Simulation summary

MoF6 adsorbed on the bare (0001) facet of Co, coverage 1.19 per nm², reacted: split into MoF5 (on Co) and F (on Co), 1 Mo-F bond opened | r2SCAN+rVV10 (remark: this method missed its lab check; other products may be lower) | reaction energy for chemisorption from the gas, with reaction at the surface (negative = exothermic) -1.86 eV
ZnCl2 adsorbed on bare β-Ga2O3(010), coverage 0.73 per nm², reacted: split into ZnCl (on Ga and O) and Cl (on Ga), 1 Zn-Cl bond opened | RPBE-D3//r2SCAN+rVV10 (remark: not checked against measurements; the surface is metastable, as it has a lower form; other products may be lower) | reaction energy for chemisorption from the gas, with reaction at the surface (negative = exothermic) -2.69 eV
CH2 adsorbed on amorphous HfO2 with 6.7 OH per nm², coverage 0.84 per nm², reacted: CH3 (with H from the surface, on O) | r2SCAN+rVV10 (remark: not checked against measurements; one small patch, and a learned potential made the glass; other products may be lower) | reaction energy for chemisorption from the gas, with reaction at the surface (negative = exothermic) -3.84 eV
O3 adsorbed on Ge(100)-(2×1) with one OH and one H per dimer, all OH on the same side of the row, coverage 0.78 per nm², reacted: split into O (on Ge) and O2 (on Ge), 1 O-O bond opened | ωB97M-V//r2SCAN+rVV10 (remark: not checked against measurements; other products may be lower) | reaction energy for chemisorption from the gas, with reaction at the surface (negative = exothermic) -6.32 eV
SF4 adsorbed on the Ir(111)(2×2)-O surface with O in fcc hollows at 1/4 ML, coverage 0.98 per nm², reacted: split into SOF2 (with O from the surface, on Ir) and 2 × F (on Ir), 2 S-F bonds opened | r2SCAN+rVV10 (remark: not checked against measurements; other products may be lower) | reaction energy for chemisorption from the gas, with reaction at the surface (negative = exothermic) -2.18 eV
CCl4 adsorbed on the bare (111) facet of Cu, coverage 1.14 per nm², reacted: split into CCl2 (on Cu) and 2 × Cl (on Cu), 2 C-Cl bonds opened | vdW-DF2 (remark: the same calculation in r2SCAN+rVV10 missed its lab check; other products may be lower) | reaction energy for chemisorption from the gas, with reaction at the surface (negative = exothermic) -1.15 eV
HF adsorbed on bare Mo(110), coverage 0.89 per nm², reacted: split into F (on Mo) and H (on Mo), 1 F-H bond opened | rev-vdW-DF2 (remark: the same calculation in r2SCAN+rVV10 missed its lab check; other products may be lower) | reaction energy for chemisorption from the gas, with reaction at the surface (negative = exothermic) -1.98 eV
ZrCl4/r-TiO2(110) (clean), coverage 0.87 per nm², reacted: split into ZrCl3 (on O and Ti) and Cl (on Ti), 1 Zr-Cl bond opened | RPBE-D3//r2SCAN+rVV10 (remark: not checked against measurements; depends on the slab's thickness; other products may be lower) | reaction energy for chemisorption from the gas, with reaction at the surface (negative = exothermic) -2.32 eV
adsorbed Cl2 on an isolated S-deficient MoS2 monolayer, one out of every 16 upper-face S atoms being absent, coverage 0.72 per nm², reacted: split into Cl (unbound) and Cl (on Mo), 1 Cl-Cl bond opened | ωB97M-V//r2SCAN+rVV10 (remark: not checked against measurements; other products may be lower) | reaction energy for chemisorption from the gas, with reaction at the surface (negative = exothermic) -2.32 eV
SOCl2/NiAl(110) adsorption system with a bare substrate, coverage 1.08 per nm², reacted: split into SO (on Al and Ni) and 2 × Cl (on Al and Ni), 2 S-Cl bonds opened | r2SCAN+rVV10 (remark: this method missed its lab check; other products may be lower) | reaction energy for chemisorption from the gas, with reaction at the surface (negative = exothermic) -5.06 eV
adsorbed GaCl3 on unpassivated Si(100) with a p(2×2) buckled-dimer reconstruction, coverage 0.85 per nm², reacted: split into Ga (on Si) and 3 × Cl (on Si), 3 Ga-Cl bonds opened | RPBE-D3//r2SCAN+rVV10 (remark: the same calculation in r2SCAN+rVV10 missed its lab check; counts from the monomer, though the vapour can be largely dimers; other products may be lower) | reaction energy for chemisorption from the gas, with reaction at the surface (negative = exothermic) -3.64 eV
Sn(NMe2)4 adsorbed on bare Ru(0001), coverage 0.99 per nm², reacted: split into SnC6H18N3 (on Ru) and C2H6N (on Ru), 1 Sn-N bond opened | vdW-DF2 (remark: the same calculation in r2SCAN+rVV10 missed its lab check; other products may be lower) | reaction energy for chemisorption from the gas, with reaction at the surface (negative = exothermic) -3.54 eV